Task: estimate the PET-OMat-S (machine-learned potential) result for Al2B3As3Sb2 in Imm2.
Answer: volume 19.5 Å³/atom

Task: estimate the DFT-PBEsol result for GaAlPd2Mg6 in Pmm2 (+0.5% axial strain in the [010] direction).
Answer: volume 19.0 Å³/atom

Task: estimate the r2SCAN+rVV10 result for GaFeVC in P63mc.
Answer: volume 11.3 Å³/atom

Task: estimate the DFT-PBEsol result for Li4CaP2 in Cmmm.
Answer: calculated band gap 0.00 eV

Task: estimate the DFT-PBEsol result for Cu2Ba3P4 in C2/m.
Answer: formation energy -0.79 eV/atom

Task: estimate the DFT-PBEsol result for Pt4Pd4Fe in C2/m.
Answer: volume 14.5 Å³/atom

Q: What does DSH give for C4H8N2O2Se in P-1 (+1.5% uniaxial strain along [010])?
A: The calculated band gap is 5.03 eV.

Q: What does DFT-r2SCAN give for GaNi7As2 in I4/mmm (-1% isotropic strain within the (001) plane)?
A: The density of states within about 0.2 eV of the Fermi level is 0.417 states/eV per atom, the energy relative to the unstrained cell is 1.456 meV/atom and the mean in-plane stress, positive in tension is -1.813 GPa.

Task: estimate the rVV10 result for C20H18F2N2O4 in P-1 (at 0.5 GPa).
Answer: volume 8.5 Å³/atom

Task: estimate the DFT-HSE06 result for In3NP2 in P3m1.
Answer: calculated band gap 0.00 eV

Q: What does DFT (LDA) give for CuPt7 in Fm-3m (-2% axial strain in the [111] direction)?
A: The density of states within about 0.2 eV of the Fermi level is 1.211 states/eV per atom.

Q: What does DFT-r2SCAN give for PbTiBa2O6 in P4/mmm (same cell size and shape as Ba2TiRuO6)?
A: The mean distance to the nearest neighbour is 2.112 Å and the mean distance from the Pb site to its 6 nearest neighbours is 2.039 Å.